Simulation summary

At the DFT (r2SCAN) level, Br trapped at a vacancy of N in Ta2N (space group P-31m) (the lowest of the inequivalent N sites, Br next to 6 Ta and 3 N, including the vacancy's formation, Br taken from HBr with release of H2, removed N referred to the pure element) (remark: not checked against measurements) shows a solution energy without ZPE correction of 9.18 eV and a dissolution energy including zero-point vibrational energy of 9.20 eV.
At the optB86b-vdW on r²SCAN geometries level, Hf on Si's site in MoSi2 (space group I4/mmm) (rich limits set by the pure elements or spontaneous vacancies, ignoring other compounds) (remark: not checked against measurements; may not be converged with the cell's size) shows a Hf impurity formation energy in the Mo-rich limit, referenced to bulk Hf of 0.90 eV and a Hf impurity formation energy in the Si-rich limit, referenced to bulk Hf of 1.59 eV.